First-principles data

Ge3Si13 (P1) | HSE06 with spin–orbit coupling | intrinsic conductivity normalised by the relaxation time τ at 600 K 0.00033 ×10¹⁸ per Ω m s | intrinsic conductivity normalised by the relaxation time τ at 900 K 0.020 ×10¹⁸ per Ω m s
rhombohedral Bi2TeS2 (R3m) | r2SCAN+rVV10 and r2SCAN | largest thickness-shear coupling k² 3.0 % | max. e31,f (clamped film) 0.82 C/m² | energy-harvesting figure of merit FOM_max 0.9 GPa
tetragonal CdZnSi2P4 (I-4), holes | HSE06 with spin–orbit coupling | maximum power factor divided by relaxation time at 300 K with a Seebeck coefficient magnitude of at least 100 μV/K 20 ×10¹⁰ W/(m K² s)
orthorhombic AgZnPS4 (Pna21) | r²SCAN | stiffness matrix element C44 20.6 GPa | stiffness matrix element C55 17.4 GPa | stiffness matrix element C66 23.5 GPa